Calculated properties

Li2CrO3 (#9), (010) slab, 4.2 Å thick layer
functional: LDA
largest spin moment on one atom: 1.776 μB

ordered W0.5Mo0.5Se0.5Te1.5 (#156), S-on-Se substitution, 1/4 substitution
functional: rev-vdW-DF2
substitution energy: -0.38 eV

SbBr3 (C2/m), Te substituting for Br (site 2 of 2), 1 in 24
functional: PBEsol+D3
net spin moment of the cell: 1 μB
largest spin moment on one atom: 0.683 μB

TiNb3Al2C2 (P3m1), N substituting for C (next to 3 Nb and 3 Ti), 1 in 8
functional: PBEsol
density of states within about 0.4 eV of the Fermi level: 0.383 states/eV per atom

ZrNb3C4 (#166)
functional: r2SCAN
density of states within about 0.4 eV of the Fermi level: 0.319 states/eV per atom

Pb4HfZrSn2O12 (Amm2)
functional: mBJ
calculated band gap: 3.39 eV

ordered AlP0.4As0.4Sb0.2 (#44), Si-on-P substitution (site 1 of 2), 1/6 substitution
functional: HSE06
calculated widest gap near the Fermi level: 1.163 eV
largest spin moment on one atom: 0.142 μB

KLiAu2S2 (Amm2), (010) surface, 5.9 Å film
functional: PBEsol
remark: doubtful: the cells may differ in a second way, such as a distortion that only some of them made, so their differences needn't come from the stated change
calculated band gap: 1.97 eV